DFT results

1. α-cristobalite SiO$_2$(101) with a surface fluorine density of 4.9 nm⁻², etch step (*O)SiF3 + H2O(g) → *OH + SiF3(OH)(g) (H2O breaking the last Si-O back bond; once the site has reacted with 2 HF), 1.63 nm² surface cell: HSE06-D3(BJ)//r²SCAN+rVV10 (remark: r2SCAN+rVV10 missed its lab check on barriers) activation energy E$_a$ with respect to the adsorbed reactant state 1.36 eV, ΔE‡ measured from the separated reactants 0.86 eV, ΔE‡_rev (adsorbed products → TS) 1.22 eV
2. H-Si(110) surface with each top Si atom singly terminated, etch step (*Si)(*SiH)2Si(OH) + H2O(g) + H2O(g) → (*Si)(*SiH)Si(OH)2 + *SiH2 + H2O(g) (H2O breaking the Si-Si chain bond, with a second H2O as the proton's relay), 1.25 nm² surface cell: RPBE//r²SCAN+rVV10 (remark: r2SCAN+rVV10 missed its lab check on barriers; a lower path may exist) activation energy E$_a$ with respect to the adsorbed reactant state 2.82 eV, ΔE‡ measured from the separated reactants 2.47 eV, ΔE‡_rev (adsorbed products → TS) 1.63 eV